orthorhombic Zr3AlN (Cmcm), uniaxially strained by +1% along [010] by PBEsol → mean density of states in a window of roughly ±0.2 eV centred on EF 0.632 states/eV per atom, E_strained − E_unstrained 0.838 meV/atom, stress along the uniaxial loading direction (positive for tension) 1.574 GPa
β-molybdenum monoboride, uniaxially strained by +1.6% along [010] by HSE06 (remark: doubtful: the k-mesh, or the interpolation on it, may be too coarse) → mean density of states in a window of roughly ±0.2 eV centred on EF 0.358 states/eV per atom, average band velocity magnitude at EF 7.169 10⁵ m/s
In3BN2P2 (P3m1) by r2SCAN → mean density of states in a window of roughly ±0.2 eV centred on EF 0.079 states/eV per atom
trigonal K2RuF6 (P-3m1) by mBEEF → mean density of states in a window of roughly ±0.2 eV centred on EF 0.587 states/eV per atom, spin polarization ratio near the Fermi energy -100 %, highest spin magnetic moment among all atomic sites 1.579 μ_B
tetragonal UAsSe (P4/nmm) by r2SCAN → mean density of states in a window of roughly ±0.2 eV centred on EF 0.695 states/eV per atom, spin polarization ratio near the Fermi energy 80.93 %, Hill-averaged shear modulus GH 49.50 GPa, Hill Young's modulus EH 123.5 GPa, C11 146.6 GPa, C12 65.52 GPa
Hf5MoNi4 (P4/mmm), on the lattice of Hf5MoRu4 by HISS → mean density of states in a window of roughly ±0.2 eV centred on EF 0.562 states/eV per atom
Mn4RhPt (F-43m) by LDA (remark: not the ground state) → mean density of states in a window of roughly ±0.2 eV centred on EF 1.744 states/eV per atom, spin polarization ratio near the Fermi energy 33.55 %, highest spin magnetic moment among all atomic sites 0.746 μ_B
monoclinic Ge2S2SeTe (Cm) by rev-vdW-DF2 → mean density of states in a window of roughly ±0.2 eV centred on EF 0.393 states/eV per atom
Ti2Ni (I4/mcm) by MS-B86bl → mean density of states in a window of roughly ±0.2 eV centred on EF 1.463 states/eV per atom
tetragonal Fe6CoPt2Ni (P4mm), under 5 GPa pressure by TM → mean density of states in a window of roughly ±0.2 eV centred on EF 0.703 states/eV per atom, spin polarization ratio near the Fermi energy -51.10 %, highest spin magnetic moment among all atomic sites 3.016 μ_B
rhombohedral La4Zn2In (R-3m) by PBEsol → mean density of states in a window of roughly ±0.2 eV centred on EF 1.057 states/eV per atom, Hill-averaged shear modulus GH 7.12 GPa, Hill Young's modulus EH 20.20 GPa, C11 54.12 GPa, C12 51.19 GPa, C13 17.28 GPa
Mg3La3Pt2Ag (P-62m) by HSE03 → mean density of states in a window of roughly ±0.2 eV centred on EF 0.612 states/eV per atom